r2SCAN on HSE06 geometries gives an aluminum–nitrogen defect pair (Al_Ga–N_i) in wurtzite gallium nitride (charge +2, spin 1/2, about C1 symmetry, nucleus: Ga with 4 N at 1.92 to 1.97 Å, 5.36 Å from the atom with the most spin) (remark: the isotropic part lacks core polarization; in a test radical the isotropic part was over 25% off the all-electron value) an isotropic ⁶⁹Ga hyperfine coupling a of 9.51 MHz and an axial ⁶⁹Ga hyperfine coupling b (A∥ = a + 2b) of 0.95 MHz.